DFT results

[HSE06] Na3FeO3 (#14): calculated bandgap = 3.77 eV
[r2SCAN] NdIr3B2 (P6/mmm): average volume per atom = 13.7 Å³ per atom
[HSE06] lithium pyrophosphate (#2): ε_inf = 2.27, frequency of the lowest Γ-point optical mode = 99 cm⁻¹, highest zone-centre vibrational frequency including the LO shift = 1271 cm⁻¹
[r2SCAN+rVV10] Ba2GeTe2Se2 (#11), (101) surface plane: E_surf = 0.41 J/m^2